First-principles data

crystal & space group & theory & volume per atom [Å³/atom] \\
\hline
In2GaAlO6 (indium gallium aluminum oxide) & P-1, #2 & r²SCAN & 12.1 \\